First-principles data

| compound | symmetry | case | functional | remark | result |
|---|---|---|---|---|---|
| ThNI (thorium nitride iodide) | P4/nmm | N_i | r2SCAN+rVV10 with HSE06 band edges | - | unpaired-spin count for q = +3 0.00; unpaired-spin count for q = +1 0.00; unpaired-spin count for q = 0 1; unpaired-spin count for q = -1 0.00; unpaired-spin count for q = -3 0.00 |
| CrNiP | Pnma | dilute Nb dopant | r2SCAN meta-GGA | it replaces Cr | solution energy at the solubility limit 0.38 eV; volume change 4.9 Å³ per solute atom; μ_solute 0.1 Bohr magnetons |
| HfCoP(100) | Pnma | P-terminated, with Co beneath | r2SCAN meta-GGA | - | out-of-plane displacement of outer phosphorus atoms (positive away from the slab centre) -0.14 Å |
| Ge(Se0.9375O0.0625)2 | I-42d | chemically disordered alloy | HSE06 hybrid DFT | The cell didn't keep the structure that is given, since its atoms moved up to 0.9 Å from their sites, so its values are those of a distorted form | E_g to the CB edge at the BZ-boundary k-point (0.5, 0.5, 0) 2.77 eV |